First-principles data

BLYP run on cubic Al2 Mg3 O12 Si3 in Ia-3d, no. 230 finished: elastic tensor component C33 = 244 GPa, elastic tensor component C44 = 68.2 GPa, elastic tensor component C66 = 68.2 GPa [measured: C44 = 90 GPa (pyrope, garnet, single crystal, 298 K)]
vdW-DF3-opt2 run on perovskite NaOsO3 finished: elastic tensor component C33 = 256 GPa, elastic tensor component C44 = 65.8 GPa, elastic tensor component C66 = 72.8 GPa
LAK run on tetragonal La1 Ni1 O2 in P4/mmm, no. 123 finished: elastic tensor component C33 = 236 GPa, elastic tensor component C44 = 45.4 GPa, elastic tensor component C66 = 95.6 GPa
rVV10 run on C15 Laves phase TaV2 finished: elastic tensor component C33 = 260 GPa, elastic tensor component C44 = 32.2 GPa, elastic tensor component C66 = 32.2 GPa
r2SCAN0 run on orthorhombic BaV2O6·H2O in P212121, no. 19 finished: elastic tensor component C33 = 34.4 GPa, elastic tensor component C44 = 15.7 GPa, elastic tensor component C66 = 28.9 GPa
r2SCANh run on hexagonal C2 Ge1 Ti3 in P63/mmc, no. 194 finished: elastic tensor component C33 = 358 GPa, elastic tensor component C44 = 149 GPa, elastic tensor component C66 = 146 GPa
optB86b-vdW run on orthorhombic Ca1 Zn2 in Imma, no. 74 finished: elastic tensor component C33 = 71.8 GPa, elastic tensor component C44 = 22.6 GPa, elastic tensor component C66 = 17.0 GPa
r2SCAN+D4 run on orthorhombic cobalt monophosphide in Pnma, no. 62 finished: elastic tensor component C33 = 337 GPa, elastic tensor component C44 = 112 GPa, elastic tensor component C66 = 126 GPa